{"compound": "initially bare W(110), then modified (added F: 4.7 per nm²)", "system": "recoil ejection of WF from the surface, kick along the outward normal to the group WF as a whole with ligands that it shared with its neighbours, which has 10 W-W, 1 W-F and 1 F-W bonds to the surface and whose W lies 1.52 Å below the highest atom, 0.85 nm² cell at 0 K, one trajectory after a recoil of 11.75 eV", "method": "r2SCAN molecular dynamics", "kinetic energy of the WF along the normal (at 16.11 fs) [eV]": 10.47, "kinetic energy of the WF along the normal (at 33.52 fs) [eV]": 8.29, "kinetic energy of the WF along the normal (at 51.32 fs) [eV]": 6.57, "kinetic energy of the WF along the normal (at 74.58 fs) [eV]": 4.64, "kinetic energy of the WF along the normal (at 98.11 fs) [eV]": 3.21, "kinetic energy of the WF along the normal (at 132.54 fs) [eV]": 1.89}